At the r²SCAN+U+rVV10 level, C₂H₁₄Mn₂N₂O₁₀P₂ (P1, No. 1) shows an in-plane hole mass of 27 m_0, a density-of-states mass m_d* for holes of 14 m_0, an effective density of states at the valence band edge at room temperature of 1.3e+21 cm⁻³, an energy offset ΔE to the next same-spin valence band of 0.21 eV and a depth of the opposite-spin valence-band top below the VBM of 0.03 eV.
According to r²SCAN+rVV10, Eu1 Hg1 K1 Sb1 (F4̄3m, No. 216) has a volume of 31.0 Å³/atom.
According to DFT (r2SCAN), Ba5Tm8Zn4O21 (I4/m) has a second-order elastic constant C16 of 7.6 GPa.
According to DFT (r2SCAN), SrAl2B28 (P1) has a B–B nearest-neighbor distance of 1.73 Å, a nearest-neighbour Al–B distance of 2.03 Å and a nearest-neighbour Sr–B distance of 2.53 Å.
At the DFT (r2SCAN) level, CaIn2O4 (Fd-3m) shows a second-order elastic constant C11 of 167 GPa, a second-order elastic constant C12 of 121 GPa and a second-order elastic constant C44 of 61.3 GPa.
According to hybrid DFT (HSE06), Ba2 N2 O11 Ti6 (Cm, No. 8) has a calculated band-gap energy of 3.08 eV.
According to DFT (r2SCAN), Cu1 Nb2 O6 (P1̄, No. 2) has a total magnetic moment per atom of 0.00 μ_B/atom.
According to DFT (r2SCAN), Gd1 Na2 O4 Tl1 (Fmmm, No. 69) has a volume of 13.8 Å³/atom.
According to DFT (r2SCAN), In1 Np3 O12 Rb2 (C2/m, No. 12) has an electron spin polarisation at ε_F of 100 %.
At the DFT (r2SCAN) level, Ag4 Al1 La1 (Cmmm, No. 65) shows an energy width ΔE of the hyperbolic window of 0.00 eV and an average interband ε₂ between 800 and 2500 nm of 41.
According to DFT (r2SCAN), C2 Ca2 Mn2 N1 (C2/m, No. 12) has a second-order elastic constant C46 of 6.8 GPa.
At the DFT (r2SCAN) level, La6 N5 (C2/m, No. 12) shows a second-order elastic constant C46 of 1.2 GPa.
According to r²SCAN+U+rVV10, Cl6 In1 Na1 Ti1 (P312, No. 149) has an In 5s electron count per atom (filled states) of 1.9, a VBM-referenced center of mass of the occupied In 5s partial DOS of -2.25 eV, an In 5p electron count per atom (filled states) of 0.8, a Ti 3d electron count per atom (filled states) of 2.3, a Cl 3p electron count per atom (filled states) of 5.4 and a VBM-referenced center of mass of the occupied Cl 3p partial DOS of -3.28 eV.
According to DFT (r2SCAN), Ge1 Li4 O6 Pd1 (C2, No. 5) has a Ge-site V_zz of 1.33 ×10²¹ V/m², a germanium electric field gradient (EFG) asymmetry parameter of 0.81, an abs(C_Q) for Ge of 6.32 MHz and a highest NQR transition frequency for Ge of 0.996 MHz.
At the r²SCAN shifted to the HSE06 gap level, Cu3 K7 O8 (P1̄, No. 2) shows a long-wavelength index of refraction of 1.90, a high-frequency dielectric constant of 3.61, a refractive index n (λ = 589 nm) of 2.05, a long-wavelength birefringence of 0.503, a birefringence at 589 nm of 0.760 and an absorption threshold for vertical transitions at α = 1 μm⁻¹ of 2.65 eV.
At the r²SCAN+U level, O6 Pd1 W1 Yb2 (C2/m, No. 12) shows an average net Bader charge per Yb atom of 1.93 e, an average net Bader charge per Pd atom of 0.59 e, an average net Bader charge per W atom of 3.15 e and an average net Bader charge per O atom of -1.27 e.
According to r²SCAN+rVV10, Bi1 Ce2 Cs3 Se6 (C2/m, No. 12) has an energy offset ΔE to the next same-spin valence band of 0.00 eV and a depth of the opposite-spin valence-band top below the VBM of 1.55 eV.
At the r²SCAN+rVV10 level, As2 S1 Se2 (C2/m, No. 12) shows a second-order elastic constant C44 of 36.5 GPa, a second-order elastic constant C55 of 16.0 GPa, a second-order elastic constant C66 of 14.1 GPa, a second-order elastic constant C15 of 0.7 GPa, a second-order elastic constant C25 of 4.8 GPa and a second-order elastic constant C35 of -5.2 GPa.
At the DFT (r2SCAN) level, LaRh2O6 (P-31m) shows a B/G of 3.19, a longitudinal wave velocity of 5.87 km/s, a S-wave velocity V_S of 2.76 km/s, an average elastic wave velocity v_m of 3.11 km/s, a Θ_D of 390 K and a κ_min of 1.1 W/(m·K).
According to r²SCAN+U, F6 Fe1 Ge1 (P1̄, No. 2) has an electron m* at 11° relative to the a–b plane normal of 0.57 m_0, an electron effective mass at 11° from the normal to the ac plane of 0.62 m_0 and an effective mass of electrons at an angle of 10° to the crystallographic a axis of 0.66 m_0.
According to r²SCAN+rVV10, C₁₂H₁₆FNO₄ (P1̄, No. 2) has a second-order elastic constant C24 of 1.2 GPa, a second-order elastic constant C25 of -0.9 GPa, a second-order elastic constant C26 of -0.6 GPa, a second-order elastic constant C34 of -1.0 GPa, a second-order elastic constant C35 of -3.5 GPa and a second-order elastic constant C36 of -2.0 GPa.
At the DFT (r2SCAN) level, Cr1 Pt12 V3 (P4/mmm, No. 123) shows an abs(m_spin) on V (SOC) of 1.55 Bohr magnetons, an abs(m_spin) on Cr (SOC) of 3.28 Bohr magnetons, an abs(m_spin) on Pt (SOC) of 0.12 Bohr magnetons and a total m_s (with SOC) of 6.87 μB per formula unit.
At the r²SCAN+U level, Bi2 Mn1 Ni1 O6 (C2/c, No. 15) shows a Bi-site V_zz of -29.9 ×10²¹ V/m², a bismuth electric field gradient (EFG) asymmetry parameter of 0.18, an abs(C_Q) for Bi of 305 MHz, a highest NQR transition frequency for Bi of 50.6 MHz, a Ni-site V_zz of -0.95 ×10²¹ V/m² and a nickel electric field gradient (EFG) asymmetry parameter of 0.16.
According to r²SCAN+rVV10, Ca1 P1 Rb1 S4 (P2₁/m, No. 11) has a nearest-neighbour P–S distance of 2.04 Å, a nearest-neighbour Ca–S distance of 2.83 Å and a nearest-neighbour Rb–S distance of 3.33 Å.